DFT results

HfCe3Li3S8 [R-3m, #166]
functional: r²SCAN
formation energy per atom: -2.01 eV atom⁻¹

Ti3Rh2Pt2 [C2/m]
functional: r²SCAN
DOS at the Fermi level (SOC included): 0.70 per eV per atom
cohesive energy with SOC: 5.85 eV atom⁻¹

Ga2Sn2Bi [P4/mbm]
functional: r2SCAN+rVV10
4s orbital population per Ga atom (occupied states): 1.5
Ga 4s-band center vs. E_F (occupied states): -5.08 eV
4p orbital population per Ga atom (occupied states): 1.7
Ga 4p-band center vs. E_F (occupied states): -4.20 eV
5s orbital population per Sn atom (occupied states): 1.5
Sn 5s-band center vs. E_F (occupied states): -6.72 eV

Sn3GaPt4Sr2 [P-4m2, #115]
functional: r²SCAN
ρλ along the worst axis: 35.9 ×10⁻¹⁶ Ω m²

Al3AuSr [I4mm, #107]
functional: r²SCAN
wavelength of the reflectance dip: 480 nm
reflectivity at the bottom of the spectral dip: 52 %

Pb2CaCl6 [P42/mnm, #136]
functional: r2SCAN+rVV10
energy spacing of the two uppermost valence bands: 0.31 eV

GaY2Te [Cmcm, #63]
functional: r2SCAN+rVV10
total magnetic moment per atom: 0.04 μB per atom

Al3Ni12As [P4/mmm, #123]
functional: r²SCAN
Ni 3d partial density of states at the Fermi level per eV per Ni atom: 0.59
Al 3p partial density of states at the Fermi level per eV per Al atom: 0.097
As 4s partial density of states at the Fermi level per eV per As atom: 0.008
As 4p partial density of states at the Fermi level per eV per As atom: 0.13

ZnPd6Mn5 [Immm, #71]
functional: r²SCAN
density of states at the Fermi energy: 0.13 per eV per atom

Cu3Pd2Ca [P6/mmm, #191]
functional: r²SCAN
lightness (L*): 78
redness (a*): 2
CIELAB b* (+ yellow, − blue): 7
C*_ab: 7

MgSc8S4 [I4/m]
functional: r²SCAN
shear modulus μ: 38.7 GPa
Young's modulus (Y): 98.3 GPa
ν: 0.27
volumetric mass density: 3.11 g/cm3
K: 70.9 GPa
universal anisotropy: 1.2

InMoRh2 [P4/mmm, #123]
functional: r²SCAN
absorptive part ε_2 of the interband dielectric function averaged from 800 to 2500 nm: 42

C16H18RuS2 [P-1, #2]
functional: r2SCAN + spin-orbit coupling
valence-band spin splitting: 0.00 meV
linear-in-k valence-band spin-splitting parameter: 0.00 eV Å
magnitude of the conduction-band spin splitting: 0.00 meV
spin-splitting parameter α of the conduction band: 0.00 eV Å

Sn2AuAs [R-3m, #166]
functional: r²SCAN
formation energy per atom: -0.08 eV atom⁻¹

Li3Cs2Br5 [C2/m, #12]
functional: r²SCAN
r²SCAN energy gap without spin-orbit interaction: 5.23 eV

Mn2AtCl3 [P-3m1, #164]
functional: r2SCAN+U+rVV10
closest Mn–Cl contact distance: 2.57 angstrom
closest Mn–At contact distance: 2.95 angstrom

KOH [Cmc21, #36]
functional: r²SCAN
conduction-band effective mass: 0.47 m0

GaIn3Nb12 [Pmmm, #47]
functional: r²SCAN
Drude plasma frequency: 3.11 eV
rms Fermi velocity ⟨v_F²⟩^(1/2): 2.14 ×10⁵ m/s
figure of merit ρ_0λ: 12.2 ×10⁻¹⁶ Ω m²
minimum plasma frequency: 3.00 eV
ħω_p (max): 3.18 eV
electrical resistivity times electron mean free path (ρ·λ) for transport along the best axis: 11.7 ×10⁻¹⁶ Ω m²

Mn4Ge7 [P-4c2]
functional: r²SCAN
mean atomic volume: 14.8 Å³ per atom

HgBiKBr6 [P312, #149]
functional: r2SCAN+rVV10
mean atomic volume: 35.3 Å³ per atom

NpPbRb2O6 [Fm-3m, #225]
functional: r²SCAN
conduction-band effective mass: 1.80 m0

CsK2Au3Bi2 [R-3m]
functional: r2SCAN+rVV10 shifted to the HSE06 gap
ordinary refractive index at 589 nm: 4.18
real part of the refractive index for E ∥ c at 589 nm: 4.61

AlAu4Y2Si3 [P-4m2, #115]
functional: r²SCAN
absorptive part ε_2 of the interband dielectric function averaged from 800 to 2500 nm: 25

Ag5ZnGa8 [I-4]
functional: r²SCAN
Drude plasma frequency: 4.44 eV
rms Fermi velocity ⟨v_F²⟩^(1/2): 6.38 ×10⁵ m/s
figure of merit ρ_0λ: 17.1 ×10⁻¹⁶ Ω m²
minimum plasma frequency: 4.07 eV
ħω_p (max): 4.61 eV
electrical resistivity times electron mean free path (ρ·λ) for transport along the best axis: 16.0 ×10⁻¹⁶ Ω m²